DFT results

ordered Ta1.5Nb0.5O5 (Cm, no. 8), +1.6% equibiaxial strain in (001) | DFT (r2SCAN) | strain energy Es 10.98 meV atom⁻¹ | average in-plane normal stress (+ tensile, − compressive) 7.985 GPa
Ti4Mn3Fe (P4/mmm), +3% biaxial strain in the (100) plane | PET-OMat-S (machine-learned potential) | strain energy Es 21.34 meV atom⁻¹ | average in-plane normal stress (+ tensile, − compressive) 8.221 GPa
GaNNb3 (Cmcm, no. 63), -1.6% equibiaxial strain in (001) | MACE-MPA-0 (machine-learned potential) | strain energy Es 7.875 meV atom⁻¹ | average in-plane normal stress (+ tensile, − compressive) -5.726 GPa
Ag3Ni2Y3 (P-62m, no. 189), +2% (0001) biaxial strain, out-of-plane dimension fixed | DFT (r2SCAN) | strain energy Es 9.276 meV atom⁻¹ | average in-plane normal stress (+ tensile, − compressive) 3.461 GPa
HfSeSi (P4/nmm, no. 129), +2% equibiaxial strain in (100) | DFT-PBEsol (remark: doubtful) | strain energy Es 8.841 meV atom⁻¹
Co3Pt (I4/mmm, no. 139), uniaxial [001] strain of -4.5%, laterally clamped | DFT-PBEsol | strain energy Es 27.55 meV atom⁻¹ | uniaxial tensile stress (negative in compression) -17.25 GPa
B4Fe2Mo (Immm, no. 71), +1% equibiaxial strain in (001) | MACE-MPA-0 (machine-learned potential) | strain energy Es 2.797 meV atom⁻¹ | average in-plane normal stress (+ tensile, − compressive) 5.341 GPa
Ga4In2SeTe5 (Cm, no. 8), -3% equibiaxial strain in (010) | rev-vdW-DF2 | strain energy Es 9.395 meV atom⁻¹ | average in-plane normal stress (+ tensile, − compressive) -1.632 GPa
Ag3AsO4 (R3c, no. 161), [11-20] axis strained uniaxially by +0.5% | DFT-PBEsol | strain energy Es 0.015 meV atom⁻¹ | uniaxial tensile stress (negative in compression) 0.142 GPa
P2PbPd7 (I4/mmm, no. 139), -1.2% equibiaxial strain in (001) | PET-OMat-S (machine-learned potential) | strain energy Es 3.264 meV atom⁻¹ | average in-plane normal stress (+ tensile, − compressive) -2.712 GPa
PdAu2 (C2/m), -1.2% uniaxial strain along [010] | DFT-PBEsol (remark: doubtful) | strain energy Es 0.496 meV atom⁻¹
ST12 Ge, -0.5% equibiaxial strain in (001) | r²SCAN+rVV10 | strain energy Es 0.585 meV atom⁻¹ | average in-plane normal stress (+ tensile, − compressive) -0.903 GPa
AsHgSbSr2 (Cmc2_1, no. 36), +0.5% equibiaxial strain in (001) | DFT-PBEsol | strain energy Es 0.317 meV atom⁻¹ | average in-plane normal stress (+ tensile, − compressive) 0.416 GPa
Ge6Se5Te (C2/m, no. 12), uniaxial [010] strain of +1%, laterally clamped | DFT-PBEsol | strain energy Es 0.691 meV atom⁻¹ | uniaxial tensile stress (negative in compression) 1.193 GPa
S4SnZr (P-4m2, no. 115), uniaxial [001] strain of -3%, laterally clamped | vdW-DF2 | strain energy Es 4.400 meV atom⁻¹ | uniaxial tensile stress (negative in compression) -1.728 GPa
CuGa4Ni5 (P4/mmm, no. 123), -2.4% equibiaxial strain in (001) | SOGGA (remark: doubtful) | strain energy Es 3.627 meV atom⁻¹